crystal  symmetry  functional  result
In5AlN4P2  Cm  PBE  a 13.80 angstrom; lattice constant b 3.664 angstrom; lattice constant c 8.870 angstrom; calculated density 5.548 g cm⁻³; average nearest-neighbor distance 2.172 angstrom; angle β between the conventional lattice vectors a and c 106.3 degrees
Cs2MnHF5  I4mm  HSE06  highest spin magnetic moment among all atomic sites 3.047 Bohr magnetons